Mn2Fe4MgZnN2 [I4/mmm] by DFT (PBEsol) => net magnetization 0.78 μ_B/atom
uranium cobalt germanide UCoGe [Pnma], (0 1 0) face, 8.7 Å thick by r2SCAN meta-GGA (remark: doubtful) => net magnetization 0.49 μ_B/atom
Fe4Pt5Ni [P4/mmm], (101) surface, 10.6 Å film by DFT (PBEsol) => net magnetization 1.45 μ_B/atom
Co4Ni5 [I4/mmm] by r2SCAN+rVV10 => net magnetization 1.22 μ_B/atom
strontium iron tin oxide Sr3Fe2SnO9 [P-3m1] by rSCAN => net magnetization 0.53 μ_B/atom
intermetallic Mn2PtAg [F222] by vdW-DF => net magnetization 2.05 μ_B/atom
rubidium chromium fluoride Rb3CrF6 [Fm-3m] by r2SCAN+rVV10 => net magnetization 0.30 μ_B/atom
V2Ti2O7 [C2/m] by r2SCAN meta-GGA => net magnetization 0.36 μ_B/atom
AlB2-type GdB2, (11-20) face, 8.2 Å thick by DFT-LDA => net magnetization 2.42 μ_B/atom
MnBiO4 [Cmmm], (010) surface, 10.1 Å film by DFT (PBEsol) => net magnetization 0.44 μ_B/atom
Co2Pt, (001) film, about 11 Å thick by PBEsol+SOC => net magnetization 1.33 μ_B/atom
PtPd3Ni4 [I4/mmm], (100) surface, 9.4 Å film by DFT (PBEsol) => net magnetization 0.55 μ_B/atom